At the DFT-r2SCAN level, YZn4Ge2 in No. 36 shows a calculated electronic band gap of 0.0 eV.
According to HSE06+D3, Tl10Se4S in No. 85 has a total magnetic moment per atom of 0.0 μB per atom.
According to r²SCAN+rVV10, Al2HfSe5 in R3m has a calculated density of 5.47 g/cm3, a formation energy with respect to competing phases of 17 meV per atom and a cohesive energy per atom of 4.65 eV/atom.
At the DFT-r2SCAN level, MgOs2O6 in No. 12 shows a calculated density of 8.71 g/cm3, a formation energy with respect to competing phases of 55 meV per atom and a cohesive energy per atom of 5.41 eV/atom.